mBEEF run on TiSn3SSe7 (space group P3m1) (remark: doubtful: it includes the strain energy of another functional's geometry) finished: energy of formation = -0.52 eV per atom
MS-PBEl run on KOsOBr4 (space group C2/m) (remark: doubtful: it includes the strain energy of another functional's geometry) finished: energy of formation = -0.68 eV per atom
LDA run on HfCr4In3 (space group P4/mmm) (remark: doubtful: it includes the strain energy of another functional's geometry) finished: energy of formation = 0.43 eV per atom
HSE06 run on SrPtPb (space group P213) (remark: doubtful: it includes the strain energy of another functional's geometry) finished: energy of formation = -0.69 eV per atom
r2SCAN run on Ga2Sb2Se3Te3 (space group Imm2) finished: energy of formation = -0.08 eV per atom
r2SCAN+rVV10 run on CCl3F3Si (space group C2/m) finished: energy of formation = -1.60 eV per atom
PBEsol run on Hg3ZnS2Se2 (space group Cmm2) finished: energy of formation = -0.34 eV per atom
MACE-MPA-0 (machine-learned potential) run on PtAu2Cu4 (space group Cmmm) finished: energy of formation = -0.04 eV per atom
PBEsol run on RuPN (space group Cm) finished: energy of formation = -0.27 eV per atom
r2SCAN run on Mn7Ni (space group Im-3m) (remark: doubtful) finished: energy of formation = 0.16 eV per atom
HSE06 run on MgVN2 (space group R-3m), ferromagnetic (remark: doubtful: it includes the strain energy of another functional's geometry) finished: energy of formation = -1.07 eV per atom
PBEsol run on Ru4Si3Ge3 (space group C222) finished: energy of formation = -0.51 eV per atom
r2SCAN run on Cs3AlF6 (cesium hexafluoroaluminate) (space group I4/m) finished: energy of formation = -3.41 eV per atom
PET-OMat-S (machine-learned potential) run on YFe2Sn2 (space group I4/mmm) finished: energy of formation = -0.13 eV per atom
HSE06 run on Al6As5Sb (space group Pm) (remark: doubtful: it includes the strain energy of another functional's geometry) finished: energy of formation = -0.56 eV per atom
SevenNet-0 (machine-learned potential) run on AuPF6 (space group C2/c) (remark: doubtful: it relaxed to a cell whose proportions differ from the given one's by over 8%) finished: energy of formation = -1.97 eV per atom
rMS-RPBEl run on CeRhNiSnSb (space group P4/nmm) (remark: doubtful: it includes the strain energy of another functional's geometry) finished: energy of formation = -0.74 eV per atom
LDA run on C6Cl4F8N2O6 (space group P-1) (remark: doubtful: it includes the strain energy of another functional's geometry) finished: energy of formation = -0.98 eV per atom
vdW-DF3-opt1 run on TiS3 (titanium trisulfide) (space group Cmcm) finished: energy of formation = -1.21 eV per atom
r2SCAN+D4 run on C20H13Br2N (space group P-1) (remark: doubtful: it includes the strain energy of another functional's geometry) finished: energy of formation = -0.02 eV per atom
SevenNet-l3i5 (machine-learned potential) run on Ce2Ni4InSi3 (space group P-4m2) finished: energy of formation = -0.67 eV per atom
TPSS run on SrMoFeP2 (space group I-4m2) finished: energy of formation = -0.68 eV per atom
PBEsol run on BaScO6I (space group P312) finished: energy of formation = -2.09 eV per atom
PET-MAD-S 1.6 (machine-learned potential) run on Ti7As (space group I4/mmm) finished: energy of formation = -0.26 eV per atom